Computed values

* Al13La16 (space group P-62m, #189), (0001) slab, terminated by 3 La, with Al beneath and, on the other side, La3Al2-terminated, with 3 La beneath: DFT (r2SCAN) γ_avg 0.91 J/m^2, isotropic part of the mean tensile surface stress 1.1 N/m
* Ga4CuPtSc2 (space group Amm2, #38), (102) slab, terminated by a half layer of Sc, with 2 Ga beneath and, on the other side, terminated by a half layer of Sc, with Sc and Ga beneath: DFT (r2SCAN) γ_avg 1.54 J/m^2, isotropic part of the mean tensile surface stress 1.4 N/m
* AgPd2Ca3 (space group P4/mmm, #123), (001) slab, Ca-terminated, with Pd, Ca and Pd beneath and, on the other side, Ag-terminated, with Ca beneath: DFT (r2SCAN) γ_avg 0.86 J/m^2, isotropic part of the mean tensile surface stress 0.5 N/m
* TaTi4C4 (space group I4/m, #87), (110) slab, Ta-terminated, with TiC beneath and, on the other side, TiC-terminated, with C beneath: DFT (r2SCAN) γ_avg 3.02 J/m^2, isotropic part of the mean tensile surface stress 1.3 N/m
* C26H36Cd2N2S6 (space group P-1, #2), (001) slab, terminated by S (out of CS), with H, CdH2 (out of CdCH6), C, 2 C, C, HS, 2 C, 2 C, HS, H, C, 2 C, C, CdCH6, H, CS and CNH2 beneath and, on the other side, H-terminated, with CH4 (out of CdCH6), C (out of CS) and CNH2 beneath: r²SCAN+rVV10 γ_avg 0.28 J/m^2, height of occupied surface states above the valence-band maximum (VBM) 0.57 eV, depth of empty surface states below the conduction band minimum 0.42 eV, isotropic part of the mean tensile surface stress 0.1 N/m
* RhNi4Nb (space group F-43m, #216), (111) slab, terminated by 3 Ni, with Rh beneath and, on the other side, Nb-terminated, with Ni beneath: DFT (r2SCAN) γ_avg 2.51 J/m^2, isotropic part of the mean tensile surface stress 2.2 N/m
* SnHgAg2Te2S2 (space group Fmm2, #42), (001) slab, terminated by a half layer of Ag, with 2 S beneath and, on the other side, terminated by a half layer of Ag, with 2 Te beneath: r²SCAN+rVV10 γ_avg 0.38 J/m^2, isotropic part of the mean tensile surface stress -0.2 N/m
* GaFeCo2 (space group Fm-3m, #225), (111) slab, Co-terminated, with Fe beneath and, on the other side, Ga-terminated, with Co beneath: DFT (r2SCAN) γ_avg 2.68 J/m^2, isotropic part of the mean tensile surface stress 1.8 N/m
* BeAg2SiS4 (space group I-4, #82), (112) slab, terminated by a half layer of S, with 2 S and Ag2BeSi beneath and, on the other side, terminated by a half layer of S, with Ag2BeSi beneath: DFT (r2SCAN) γ_avg 0.50 J/m^2, height of occupied surface states above the valence-band maximum (VBM) 0.14 eV, isotropic part of the mean tensile surface stress 0.6 N/m
* AlCa2SbO6 (space group P2_1/c, #14), (001) slab, terminated by 2 O, with AlSb beneath and, on the other side, Ca2O2-terminated, with 2 O beneath: DFT (r2SCAN) γ_avg 1.50 J/m^2, height of occupied surface states above the valence-band maximum (VBM) 0.52 eV, depth of empty surface states below the conduction band minimum 1.65 eV, isotropic part of the mean tensile surface stress 2.3 N/m
* Sn2Co3Zr2 (space group R3m, #160), (01-12) slab, terminated by 2 Zr, with 2 Co beneath and, on the other side, Co-terminated, with 2 Sn beneath: DFT (r2SCAN) γ_avg 1.85 J/m^2, isotropic part of the mean tensile surface stress 1.7 N/m
* IrPrP (space group I4_1md, #109), (101) slab, Pr-terminated, with Ir beneath and, on the other side, Pr-terminated, with P beneath: DFT (r2SCAN) γ_avg 1.33 J/m^2, isotropic part of the mean tensile surface stress 1.2 N/m
* MgB7 (space group Imma), (110) surface, ending in half a plane of B over B, 3 B, B, Mg, B, 3 B, B, 2 B, Mg, 2 B, B, 3 B, B, Mg, B, 3 B, B, 2 B and Mg and, on the other side, ending in half a plane of B over Mg, 2 B, B, 3 B, B, Mg, B, 3 B, B, 2 B, Mg, 2 B and B: DFT (r2SCAN) γ_avg 2.85 J/m^2, isotropic part of the mean tensile surface stress 0.5 N/m
* AlTiCu2 (space group Fm-3m, #225), (111) slab, terminated by a half layer of Cu, with Ti beneath and, on the other side, terminated by a half layer of Cu, with Al beneath: DFT (r2SCAN) γ_avg 2.10 J/m^2, isotropic part of the mean tensile surface stress 1.8 N/m
* Al8Cr4Lu (space group I4/mmm, #139), (100) slab, LuAl4-terminated, with Al beneath and, on the other side, Al-terminated, with Al and 4 Cr beneath: DFT (r2SCAN) γ_avg 1.51 J/m^2, isotropic part of the mean tensile surface stress 0.9 N/m
* MnMg6S8 (space group Fm-3m, #225), (100) slab, Mg2MnS4-terminated, with S beneath and, on the other side, S-terminated, with Mg4S2 beneath: DFT (r2SCAN) γ_avg 0.49 J/m^2, depth of empty surface states below the conduction band minimum 0.26 eV, isotropic part of the mean tensile surface stress 1.3 N/m
* calcite-type vanadium(III) borate, (10-11) slab, terminated by a half layer of BO, with O beneath: r²SCAN+U γ_avg 1.61 J/m^2, height of occupied surface states above the valence-band maximum (VBM) 0.81 eV, isotropic part of the mean tensile surface stress -0.6 N/m
* CaLaPS (space group R3m), (10-17) surface, ending in half a plane of Ca over S and, on the other side, ending in half a plane of Ca over P: r²SCAN+rVV10 γ_avg 0.97 J/m^2, height of occupied surface states above the valence-band maximum (VBM) 0.21 eV, isotropic part of the mean tensile surface stress 0.3 N/m
* SnMg2GeP4 (space group I-4, #82), (110) slab, MgGeP2-terminated, with P beneath and, on the other side, P-terminated, with MgSn beneath: DFT (r2SCAN) γ_avg 0.81 J/m^2, depth of empty surface states below the conduction band minimum 0.65 eV, isotropic part of the mean tensile surface stress 0.6 N/m
* MnPrB4 (space group Pbam, #55), (100) slab, terminated by B (out of PrMnB), with B, PrMn (out of PrMnB) and B beneath: DFT (r2SCAN) γ_avg 2.38 J/m^2, isotropic part of the mean tensile surface stress 1.2 N/m
* GaZrPd2 (space group Fm-3m, #225), (111) slab, Pd-terminated, with Zr beneath and, on the other side, Ga-terminated, with Pd beneath: DFT (r2SCAN) γ_avg 1.67 J/m^2, isotropic part of the mean tensile surface stress -0.7 N/m
* MnV5O12 (space group C2), (001) surface, ending in half a plane of O over O and O and, on the other side, ending in half a plane of O over O and MnV2O2: DFT (r2SCAN) γ_avg 1.04 J/m^2, isotropic part of the mean tensile surface stress 1.0 N/m
* Cr4GaNiSe8 (space group F-43m, #216), (111) slab, Ga-terminated, with 4 Se beneath and, on the other side, Cr-terminated, with Ni beneath: DFT (r2SCAN) γ_avg 0.65 J/m^2, isotropic part of the mean tensile surface stress -0.2 N/m
* ThCr2Si2-type LaCo2Si2 (space group I4/mmm), (001) surface, ending in Si over 2 Co and, on the other side, ending in La over Si: DFT (r2SCAN) γ_avg 1.42 J/m^2, isotropic part of the mean tensile surface stress 1.1 N/m
* FeCe2BaS5 (space group I4/mcm, #140), (213) slab, BaFeS-terminated, with Ce beneath and, on the other side, S-terminated, with BaFeS and CeS beneath: DFT (r2SCAN) γ_avg 0.72 J/m^2, isotropic part of the mean tensile surface stress 0.3 N/m
* ZrNb3P6O24 (space group R3, #146), (01-15) slab, PO-terminated, with 2 O beneath and, on the other side, O-terminated, with O and NbO beneath: DFT (r2SCAN) γ_avg 0.99 J/m^2, isotropic part of the mean tensile surface stress 1.4 N/m
* Ta9NbO25 (space group I-4), (211) surface, ending in O over O, TaO2 and TaO2 and, on the other side, ending in O over O, TaO2 and TaO: DFT (r2SCAN) γ_avg 1.36 J/m^2, isotropic part of the mean tensile surface stress 1.2 N/m
* Cu2LuO4 (space group I4_1/a, #88), (211) slab, LuO2-terminated, with Cu3O2 beneath and, on the other side, O-terminated, with Cu beneath: DFT (r2SCAN) γ_avg 1.44 J/m^2, isotropic part of the mean tensile surface stress 2.2 N/m
* Pt2CaGe2 (space group P4/nmm, #129), (101) slab, PtGe-terminated, with PtGe and PtGe beneath and, on the other side, terminated by 2 Ca, with PtGe beneath: DFT (r2SCAN) γ_avg 0.98 J/m^2, isotropic part of the mean tensile surface stress 1.1 N/m
* Ir5RhB4 (space group C2/m, #12), (20-1) slab, IrB-terminated, with Ir beneath and, on the other side, Rh-terminated, with IrB beneath: DFT (r2SCAN) γ_avg 2.78 J/m^2, isotropic part of the mean tensile surface stress 3.2 N/m
* Ga2Co3Mn3 (space group Pmmm, #47), (100) slab, MnCoGa2-terminated, with Mn2Co2 beneath and, on the other side, Mn2Co2-terminated, with MnCoGa2 beneath: DFT (r2SCAN) γ_avg 1.92 J/m^2, isotropic part of the mean tensile surface stress 1.9 N/m
* BiSb3Te6 (space group R3m, #160), (0001) slab, Te-terminated, with Sb, Te, Sb, Te, Te and Sb beneath and, on the other side, Te-terminated, with Bi beneath: r²SCAN+rVV10 γ_avg 0.16 J/m^2, energy per unit area to cleave the crystal 20.4 meV/Å², isotropic part of the mean tensile surface stress 0.2 N/m